Calculated properties

## monoclinic Cu1 Ga1 Se3 Zn1 (space group #8), gallium vacancy
r2SCAN with HSE06 band edges results
remark: further charges may be stable
transition level ε(3-/2-) measured from the VBM: 1.16 eV
transition level ε(3-/2-) measured down from the CBM: 0.03 eV

## LiNbO3-type MgTiO3 (space group #161), magnesium self-interstitial, in the growth regime where the defect forms most readily
r2SCAN with HSE06 band edges results
remark: further charges may be stable
formation energy with the Fermi level at midgap: -0.70 eV

## rutile SnO2 (space group #136), oxygen vacancy adjacent to niobium on the tin site
r2SCAN results
lowest calculated energy vs. the NN pair (charge +3, separation 3.61 Å): -0.08 eV
lowest calculated energy vs. the NN pair (charge +3, separation 3.81 Å): 0.10 eV
lowest calculated energy vs. the NN pair (charge +3, separation 4.26 Å): -0.10 eV
lowest calculated energy vs. the NN pair (charge +3, separation 4.67 Å): 0.01 eV
lowest calculated energy vs. the NN pair (charge +3, separation 4.83 Å): -0.10 eV

## orthorhombic As1 O4 P1(011) slab (space group #62), terminated by As over O
r2SCAN+rVV10 results
surface energy: 0.7 J/m^2

## tetragonal Mg3 Pd2 Rh1(001) slab (space group #123), terminated by Mg over Rh
r2SCAN results
electron work function: 3.0 eV

## Ba3V0.5P1.5O8 (space group #166), substitutionally disordered alloy
HSE06 results
calculated band gap Eg: 5.4 eV

## monoclinic C12H6Li2O4 (space group #14), hydrogen vacancy, position 4e, fractional coordinates 0.5, 0.05, 0.17, with the crystal's decomposition phases as atomic reservoirs
r2SCAN+rVV10 with HSE06 band edges results
remark: further charges may be stable
formation energy with the Fermi level at midgap: 2.17 eV

## tetragonal Hg1 Mg2 Se4 Zn1 (space group #121), aluminum on the zinc site
r2SCAN+rVV10 with HSE06 band edges results
transition level ε(0/+) measured from the VBM: 2.11 eV
donor ionization energy (0/+): 0.02 eV